With r2SCAN meta-GGA, we obtain for orthorhombic CeNdS₃ [Pnma] a Ce site magnetic moment without the 4f moments on Nd of 0.98 μB.
Calculations on Tl3Ce2NdS6 [C2/m] with r2SCAN+rVV10 yield a Ce site magnetic moment without the 4f moments on Nd of 0.99 μB.
Calculations on NdGdS3 [Cmcm] with r2SCAN meta-GGA yield a Gd site magnetic moment without the 4f moments on Nd of 6.95 μB.